{"formula": "wurtzite BeO", "sg": "P63mc", "case": "interstitial Cl", "xc": "HSE06", "remark": "the guest may have taken a host atom's site", "distance from the Cl atom to its nearest neighbour, Be (charge +1) [Å]": 1.97, "distance from the Cl atom to its nearest neighbour, Be (charge -1) [Å]": 1.89}